Calculated properties

[dielectric-dependent range-separated hybrid r2SCAN] Te replacing one Se atom in an isolated Janus WSSe monolayer of 2H type: most stable charge state for EF at midgap = 0.00 e, exclusively stable charge state = 0.00 e
[r2SCAN+rVV10//rev-vdW-DF2] hydrogen transfer to the surface (SiH2Cl2* → SiHCl2* + H*) on tetragonal WSi2(112) with Si termination and an initial Si adatom density of 14.5 nm⁻², in-plane cell area 1.24 nm² (remark: not checked against measurements; the surface itself rearranges; the layer rearranges into a lower form than its reference; an adsorbed state may be short-lived; the search may have missed a lower arrangement of the layer): surface reaction energy ΔE, each adsorbate in its own cell = -1.33 eV
[r2SCAN with a full core hole] amorphous In-Ga-Zn oxide (In:Ga:Zn = 1:3:2), O atom (neighbours Zn at 1.89 Å (which has 4 O), Zn at 1.98 Å (4 O), In at 2.04 Å (5 O)), defect-free, quenched sample 8, 1 eV broadening, energy scale calibrated to ZnO's measured peak (remark: such values missed their lab check; a learned potential made the glass): O K-edge onset energy (σ = 0.25 Mb) = 531.19 eV, centroid energy of the O K-edge absorption spectrum between 528 and 548 eV = 538.57 eV, location of the 1st of 3 maxima in the O K-edge absorption cross-section = 533.8 eV, energy of the 2nd of 3 peaks in the O K-edge XANES = 537.3 eV, O K-edge absorption peak energy (3rd of 3 peaks) = 540.5 eV
[RPBE at r2SCAN's lattice] diamond (carbon), N_i center, charge state 0, C_2v symmetry: minimum N-C bond distance at the defect site = 1.274 Å
[r²SCAN] monoclinic HfO2(001) fluorinated with 7.6 bridging F per nm², then with O replaced by 2 F at a density of 0.9 per nm², recoil ejection of HfF from the surface, outward-normal kick to the whole HfF group, 3 Hf-O and 3 Hf-F bonds to the surface, Hf 1.70 Å below the highest atom, 1.06 nm² cell, 0 K (remark: not checked against measurements): frozen-fragment dissociation energy for loss of neutral HfF = 20.93 eV
[ωB97M-V/SMD//B3LYP-D4] neutral aqueous hydrolysis of Si(OH)3–OSi(OH)2F (a cluster mimicking SiO2) at the Si–O bond, associative pathway in pure water, 3 extra explicit H2O (remark: this method missed its lab check; in ωB97M-V/SMD it lies below a neighboring minimum, so is no barrier from that side): free energy of the hydrogen-transfer transition state TS2 with respect to the isolated reactants at 25 °C = 71.4 kJ mol⁻¹, TS3 free energy vs. free reactants (H transfer with Si-O bond rupture, 25 °C) = 71.5 kJ mol⁻¹
[r2SCAN-D4/SMD//B3LYP-D4] aqueous oxidation of the Si-Si bond of Si(OH)3-SiH2CH3 (a cluster model of carbon-doped silicon) by peracetic acid, multistep oxidation in 1 M etchant with 3 extra explicit solvent waters (remark: this method missed its lab check): Gibbs energy change ΔG for forming the prereaction complex from the separated reactants at 25 °C = 17.5 kJ mol⁻¹, G_rel of the Si–O bond-forming, H-transfer transition state TS1 (25 °C, zero at separated reactants) = 63.4 kJ mol⁻¹, Gibbs free energy of the first intermediate (adduct) relative to the separated reactants at 25 °C = 50.2 kJ mol⁻¹, relative Gibbs energy of the adduct INT2 (25 °C, separated reactants as zero) = 36.8 kJ mol⁻¹, ΔG_TS3 (relative to separated reactants, Si-O formation, Si-Si cleavage, O-O cleavage, H transfer, T = 25 °C) = 32.4 kJ mol⁻¹, ΔGPC relative to isolated reactants (T = 25 °C) = -541.4 kJ mol⁻¹
[ωB97M-V/SMD//B3LYP-D4] cleavage of the Sc–O bond by H3PO4 in water for the ScCl2(H2O)-OSc(OH)2(H2O) cluster model of Sc2O3, plus 3 explicit H2O, etchant conc. 1 M, route beginning with attachment of the incoming group to the metal (remark: this method missed its lab check; includes the metal's uptake of water; the metal may hold too few waters; forms with a further bridge, which can be much lower, were left out): Gibbs energy change ΔG for forming the prereaction complex from the separated reactants at 25 °C = -111.2 kJ mol⁻¹, Gibbs free energy of the first transition state (Sc-O bond formation) relative to the separated reactants at 25 °C = -101.4 kJ mol⁻¹, ΔG(INT1) at 25 °C relative to separated reactants (scissile bond intact, incoming non-water ligand coordinated to the metal) = -166.2 kJ mol⁻¹, Gibbs free energy of the second intermediate (bond intact, new non-water ligand on the metal) relative to the separated reactants at 25 °C = -129.7 kJ mol⁻¹, relative Gibbs energy of TS3 (Sc-O scission, 25 °C, separated reactants = 0) = -119.9 kJ mol⁻¹, ΔGPC relative to isolated reactants (T = 25 °C) = -138.7 kJ mol⁻¹
[r2SCAN+rVV10] tetragonal PbZr0.5Ti0.5O3(001) thin film (space group P4mm) with silver (001) top and bottom electrodes shorted together, 16 cation planes thick, ending in (Zr,Ti)O2 below and PbO above, ordered alloy, fcc Ag strained to fit the film, single domain, polarized away from the top interface, at the interface that the polarization points toward (remark: not checked against measurements; an interface reacted): number of contacts per unit area between film Ti and electrode Ag atoms = 12.6 per nm², d_min(Ti_film–Ag_electrode) = 3.13 Å, ⟨d⟩ of Ti(film)–Ag(electrode) contacts = 3.13 Å, number of contacts per unit area between film Zr and electrode Ag atoms = 12.6 per nm², d_min(Zr_film–Ag_electrode) = 3.13 Å, ⟨d⟩ of Zr(film)–Ag(electrode) contacts = 3.13 Å
[RPBE on rescaled rev-vdW-DF2 geometries] subsurface H_i in Ru(10-10), weakest-bound of 7 H_ads per cell (10.1 nm⁻²) taken to its lowest-energy H_sub site ≤ 2.15 Å deep, the rest remaining H_ads (remark: the same calculation in rev-vdW-DF2 missed its lab check on pure metals): relative energy vs. surface H = 0.82 eV
[ωB97M-V/SMD//B3LYP-D4] oxidation of the Ge–Si bond in the SiGe cluster model Ge(OH)F2-SiH3 by H2O2 in aqueous solution, 3 addl. explicit H2O, 1 M etchant, alt. path (not lowest found), stepwise oxidation (remark: this method missed its lab check; rough, as a constrained structure stands in for a saddle; probably too high, as this functional overestimates saddles with a long O-O bond; ωB97M-V's barriers for Ge and SiGe are far above those from measured etch rates): Δ‡G at 25 °C (greatest increase from the reactants or any preceding local minimum) = 91.6 kJ mol⁻¹
[LAK ΔSCF on r2SCAN geometries] amorphous gallium zinc oxide with an atomic Ga:Zn ratio of 2:1, O atom (neighbours Ga at 1.86 Å (which has 4 O), Zn at 1.96 Å (2 O), Zn at 1.98 Å (5 O); 3.47 Å from the defect) at an O vacancy holding one H (charge -1; as H on metal; the missing O was bonded to 2 Ga and 1 Zn; nearest metals Ga at 1.4 Å, Zn at 1.8 Å, Ga at 2.2 Å, Ga at 3.1 Å and Ga at 3.2 Å) (remark: not checked against measurements; a learned potential made the glass; metals trap two of the electrons; without the cell's charged background, about 0.2 eV higher per unit of positive charge): O 1s binding energy relative to the average for oxygen in the defect-free film = -0.60 eV